DFT results

Crystal, Space group, Case, Theory, Remark, Result
BAs, F4̄3m, "under equibiaxial tensile strain in the (100) plane, relaxed along the normal", PBEsol, not checked against measurements, ideal biaxial strength (first peak of the true stress) 28.5 GPa; engineering biaxial strain at the peak stress 22 %
AlAs, F4̄3m, "under equibiaxial tensile strain in the (111) plane, relaxed along the normal", HSE06 on r²SCAN geometries, not checked against measurements, ideal biaxial strength (estimated at r2SCAN's peak strain) 14.7 GPa